{"formula": "H-covered Si(100)-p(2×1) with all dimers doubly occupied (one H per dimer Si)", "case": "V atom (in C6H18N3V; bonded to 3 N, and to Si of the surface) of the adsorbed product of the step Si-H* + V(NMe2)4 → Si-V(NMe2)3* + HNMe2, coverage 0.85 per nm²", "xc": "PBEsol ΔSCF on r²SCAN+rVV10 geometries", "remark": "not checked against measurements; the product may have lower forms; about the mean of a spin-split line; less sure for a transition metal in a compound", "core-level V 2p3/2 binding-energy shift (relative to V bonded to O and 3 Cl in gaseous VOCl3) [eV]": -5.65}